{"compound": "CH2C(C)CH2(ads) → CH2C(C)CH(ads) + H(ads) on the Ru(10-15) surface", "method": "RPBE//rev-vdW-DF2", "activation barrier from the adsorbed reactant [eV]": 1.26}